DFT results

Ca3Ga2Si3O12 in Ia-3d, No. 230 was studied in r²SCAN+rVV10, where its frequency of the most intense infrared-active mode equals 836 cm⁻¹, its IR intensity of the strongest mode equals 4314 km/mol per formula unit, its summed intensity of all IR-active modes per unit volume equals 67.98 km/mol per Å³, its fraction of the total IR intensity in the strongest line equals 30 % and its ω_max(Γ) without LO-TO splitting equals 1003 cm⁻¹.